{"compound": "AgLa3O6", "space_group": "P2/m", "method": "r2SCAN", "bulk modulus B [GPa]": 121}
{"compound": "CuNbPd6", "space_group": "Cmmm", "system": "P4/mmm ordering", "method": "HSE06", "near-Fermi-level density of states (DOS, window half-width ≈ 0.4 eV) [states/eV per atom]": 0.509}
{"compound": "O8P2RbTa", "space_group": "C2/m", "method": "PBEsol", "formation energy per atom [eV per atom]": -2.57}
{"compound": "LaYbH2O4", "space_group": "Pm", "method": "r2SCAN", "remark": "4f levels left out", "optical transition energy (median) [eV]": 10.26}
{"compound": "CsO3Ru", "space_group": "R-3m", "method": "MACE-MPA-0 (machine-learned potential)", "volume per atom [Å3/atom]": 17.9}
{"compound": "NaS2Sc", "space_group": "R-3m", "method": "HSE06", "calculated lowest direct band-gap energy E_dir [eV]": 3.659}
{"compound": "Co8Mn4Pb3Sn", "space_group": "Pm-3m", "system": "under uniaxial strain of +1.6% in the [001] direction", "method": "PBEsol", "calculated band gap [eV]": 0.00}
{"compound": "HfS2Se2V", "space_group": "C2/m", "method": "r2SCAN+rVV10", "formation energy per atom [eV per atom]": -1.31}
{"compound": "NbCu8", "space_group": "I4/mmm", "system": "on the lattice of NbRh8", "method": "PBEsol", "reflectance (589 nm) [%]": 53.48, "refractive index at 589 nm": 3.948, "extinction coefficient at 589 nm": 3.076, "refractive index at 193 nm": 0.988, "extinction coefficient at 193 nm": 2.006}
{"compound": "HfMoPdTi", "space_group": "P4mm", "system": "under biaxial strain of +2.4% in the (001) plane", "method": "GAM", "volume per atom [Å3/atom]": 17.8}
{"compound": "LaNiO2", "space_group": "P4/mmm", "system": "+2.4% [001] uniaxial strain, lateral dimensions fixed", "method": "HSE06", "net magnetic moment μ [Bohr magnetons per atom]": 0.24}
{"compound": "Cu4Nb2Ti3", "space_group": "P-3m1", "method": "PBEsol", "volume per atom [Å3/atom]": 14.6}